DFT results

compound	space group	case	functional	remark	result
hexagonal ZrPdNiAl	P-6m2, No. 187	-	TM	-	density of states within about 0.2 eV of the Fermi level 0.673 states/eV per atom
Nb3Cr8Zn	P3m1	-	r2SCAN	doubtful: it includes the strain energy of another functional's geometry	energy of formation 0.25 eV/atom
rhombohedral In7As4Sb3	R3, No. 146	-	SevenNet-l3i5 (machine-learned potential)	-	lowest optical phonon at the zone centre (negative if imaginary) 41.80 cm⁻¹
TaSn2S2Se4	Cm	-	LDA	-	theoretical band gap 0.00 eV
hexagonal NiCN2	P63/mmc, No. 194	-	PBEsol	not the ground state; doubtful	density of states within about 0.2 eV of the Fermi level 0.336 states/eV per atom
orthorhombic BeHg4Se3S2	Imm2, No. 44	at 4 GPa	SG4	-	volume 23.3 Å³/atom
orthorhombic BaCuO2	Cmmm, No. 65	+1.6% uniaxial strain along [010], other dimensions held	r²SCAN+rVV10	-	energy relative to the unstrained cell 3.097 meV/atom; uniaxial stress, positive in tension 4.063 GPa
TiMnPtAl	F-43m	-	r2SCAN	-	mean electron mass 0.94 m_e
trigonal CSc2	P-3m1, No. 164	-	LDA+SOC	-	density of states within about 0.2 eV of the Fermi level 0.946 states/eV per atom; mean Fermi velocity 2.069 10⁵ m/s
orthorhombic CSe2	Pbcn, No. 60	-	LDA	-	mean electron mass 0.77 m_e
MnTiZr6	P-6m2	-	SCAN+rVV10	-	net moment 0.56 μB/atom
Pd6SiSb	P4/mmm	-	MACE-MPA-0 (machine-learned potential)	-	energy of formation -0.39 eV/atom
rhombohedral Pb5C2Ge3	R3m, No. 160	-	HSE06	doubtful: it includes the strain energy of another functional's geometry	energy of formation 0.94 eV/atom
rhombohedral LaY3Hf4O14	R-3m, No. 166	-1% biaxial strain in the (0001) plane	r2SCAN	-	volume 13.0 Å³/atom
trigonal BiS	P-3m1, No. 164	-	MS2	doubtful	density of states within about 0.4 eV of the Fermi level 0.141 states/eV per atom
GaCdBi2	Fm-3m	-	LAK	doubtful	density of states within about 0.2 eV of the Fermi level 0.507 states/eV per atom; mean Fermi velocity 9.300 10⁵ m/s
orthorhombic C6H6O7	P212121, No. 19	at 0.5 GPa	GW (G0W0 from r²SCAN)	-	theoretical smallest direct gap 8.050 eV
3R-AgGaO2	-	-	GLLB-SC	-	hole mass (harmonic mean over directions) 0.901 m_e
tetragonal Sc2AgCu2	I4/mmm, No. 139	-	r²SCAN+rVV10	-	volume 16.7 Å³/atom
Sc4TeSe5	C2	-	HSE06	-	volume 25.2 Å³/atom
tetragonal LaMn2GeSi	I4mm, No. 107	+0.5% biaxial strain in the (001) plane	MS-PBEl	-	volume 17.7 Å³/atom
Ga2InPAs2	P3m1	-	r2SCAN	-	volume 23.7 Å³/atom
monoclinic C6Cl4O2	P21/c, No. 14	-	HSE06+D3	-	theoretical band gap 2.57 eV
orthorhombic Ge3Si2C3	Fmm2, No. 42	-	PBEsol	-	energy of formation 0.32 eV/atom
rhombohedral CoIn2TiO6	R3, No. 146	+1.5% biaxial strain in the (0001) plane	PBEsol	doubtful: the gap is so narrow that the bands may be inverted	hole mass (harmonic mean over directions) 4.431 m_e
ZrTa3	Fm-3m	on the lattice of TiTa3	sX-LDA	-	density of states within about 0.2 eV of the Fermi level 1.259 states/eV per atom; mean Fermi velocity 5.774 10⁵ m/s
V6GePb	Pm-3	at 6 GPa	AM05	-	density of states within about 0.2 eV of the Fermi level 1.456 states/eV per atom
orthorhombic MgHgZn2Te4	Amm2, No. 38	+2% biaxial strain in the (010) plane, other dimensions held	HSE06	-	theoretical smallest direct gap 1.202 eV; energy relative to the unstrained cell 7.589 meV/atom; mean in-plane stress, positive in tension 1.882 GPa
SrSnS3	Pm-3m	at 12 GPa	LDA	-	volume 21.2 Å³/atom
trigonal AuGe4	P3121, No. 152	-	r2SCAN	-	density 8.209 g/cm³; mean distance to the nearest neighbour 2.640 Å; lattice constant a 6.382 Å; lattice constant c 8.386 Å; mean distance from the Au site to its 8 nearest neighbours 2.707 Å
cubic Fr2KScCl6	Fm-3m, No. 225	-	PBEsol	doubtful	hole mass (harmonic mean over directions) 2.329 m_e
Ba2HfGeO6	P4/mmm	-2% uniaxial strain along [100]	PBEsol	-	lattice constant c 7.945 Å; density 7.927 g/cm³; mean distance to the nearest neighbour 2.120 Å; shortest distance from O to its first shell of neighbours 1.865 Å; longest distance from O to its first shell of neighbours 2.050 Å; mean transverse strain 0.476 %